First-principles data

At the Stillinger-Weber (force field) level, Hg<sub>2</sub>ZnSeTe<sub>2</sub> [Imm2] (under uniaxial strain of -3.6% in the [100] direction) shows an atomic volume of 29.5 Å^3/atom.
According to r2SCAN+D3(BJ), CaMgS<sub>2</sub>O<sub>8</sub> [R-3] has a formation energy per atom of -2.26 eV/atom.
At the DFT-r2SCAN level, BaZnO2 [Cmcm] (at 15 GPa) shows a calculated lowest direct band-gap energy E<sub>dir</sub> of 3.230 eV.
At the MS1 level, intermetallic Zr<sub>3</sub>Bi [P6<sub>3</sub>/mmc] shows a formation energy per atom of -0.28 eV/atom.
At the DFT-PBEsol level, rock-salt barium telluride (under 0.5 GPa pressure) shows a cell parameter a of 6.919 Å, a ρ<sub>calc</sub> of 5.313 g/cm3, a mean distance to the closest neighbouring atom of 3.459 Å, a shortest Ba nearest-neighbour distance of 3.459 Å, a longest center-to-vertex distance in the Ba coordination polyhedron of 3.459 Å and a ΔV/V<sub>0</sub> of -1.494 %. When BaTe (Fm-3m) at ambient pressure is measured, the density is 5.13 g/cm³ (298 K). When BaTe (rock-salt, Fm-3m) at ambient pressure is measured, a = 6.99 Å (298 K).
According to DFT-PBEsol, intermetallic CaAuZn<sub>2</sub>Pb [I4mm] has a density of states within about 0.2 eV of the Fermi energy of 0.416 states/eV per atom, a G<sub>Hill</sub> of 13.66 GPa, an E<sub>VRH</sub> of 37.90 GPa, a C<sub>11</sub> of 62.94 GPa, a C<sub>12</sub> of 57.87 GPa and a C<sub>13</sub> of 43.80 GPa.
At the r2SCAN+SOC level, the calcium lanthanum selenide Ca<sub>2</sub>LaSe<sub>3</sub> [C2/m] shows a density of states within about 0.4 eV of the Fermi energy of 0.282 states/eV per atom.
According to SevenNet-l3i5 (machine-learned potential), intermetallic Ta<sub>4</sub>WCr [P4/mmm] has a formation energy per atom of -0.04 eV/atom.